DFT results

Crystal, Symmetry, Theory, Remark, Formation energy per atom [eV atom⁻¹]
Ga₆P₃As₂Sb, P3m1, PBEsol, -, -0.27
LuHgAlC2, P-4m2, optB88-vdW, doubtful: it includes the strain energy of another functional's geometry, 0.59
Mg2GeSiN4, Pc, LDA, -, -1.33
Zn₂GeSe₃, P3m1, PET-MAD-S 1.6 (machine-learned potential), doubtful: it includes the strain energy of another functional's geometry, -0.53
lead hafnium tin oxide (Pb₂HfSnO₆), I4mm, PBEsol, -, -2.02
Ga4N3F3, C2, SevenNet-0 (machine-learned potential), -, -1.08
PbCdTe2, R-3m, PBEsol, -, -0.31
PbHg₃SeTe₃, P4/mmm, SCAN, doubtful: it includes the strain energy of another functional's geometry, -0.10